Simulation summary

| crystal | system | method | remark | final-state relaxation contribution to the Si 2p BE shift vs. the same atom with no defect [eV] |
|---|---|---|---|---|
| a-ZrO₂ on a-SiO₂ | Si atom (bonded to 1 H at 1.44 Å and 3 O at 1.60 to 1.64 Å; bonded to the added H; 3.0 Å into the amorphous SiO2 from the interface) at interstitial H (charge -1; 2.5 Å into the amorphous SiO2 from the interface) in a stack | PBEsol ΔSCF on HSE06 geometries | atoms' shifts narrowly missed their lab check; one small model of the interface; the frozen core made Si's shifts 12% too large in test molecules | 0.09 |